First-principles data

We ran r²SCAN on a (010)-oriented surface of B₂FeNi (Pmc2₁) (7.8 Å film) (remark: doubtful) and found that its electron work function is 5.20 eV.